First-principles data

PtTaTe5 (space group Cmcm); vdW-DF; electronic density of states near the Fermi level (within about 0.4 eV): 0.281 states/eV per atom